Q: What does r2SCAN+rVV10 give for Br6NpZn (space group P-31m, trigonal)?
A: The electron density of states mass is 15 m_e, the effective density of conduction states at 300 K is 1.5e+21 per cm³, the distance to the next conduction band of its spin is 0.17 eV, the hole mass is 6.0 m_e, the hole density of states mass is 6.9 m_e and the effective density of valence states at 300 K is 4.5e+20 per cm³.

Q: What does DFT-r2SCAN give for Bi2O4Pd (space group P4/ncc, tetragonal)?
A: The electron density of states mass is 1.1 m_e, the effective density of conduction states at 300 K is 3e+19 per cm³, the distance to the next conduction band is 0.00 eV, the hole mass is 1.1 m_e, the hole density of states mass is 7.2 m_e and the effective density of valence states at 300 K is 4.8e+20 per cm³.

Task: estimate the r2SCAN+rVV10 result for Tl2NpGeSe4 (space group P2/m).
Answer: electron density of states mass 7.7 m_e, effective density of conduction states at 300 K 5.3e+20 per cm³, distance to the next conduction band of its spin 0.00 eV, hole mass 0.46 m_e, hole density of states mass 0.53 m_e and effective density of valence states at 300 K 9.7e+18 per cm³

Q: What does r2SCAN+rVV10 give for C14H16Cl2N2O6 (space group P-1)?
A: The electron density of states mass is 13 m_e, the effective density of conduction states at 300 K is 1.2e+21 per cm³, the distance to the next conduction band is 2.71 eV, the hole mass is 7.3 m_e, the hole density of states mass is 9.2 m_e and the effective density of valence states at 300 K is 6.9e+20 per cm³.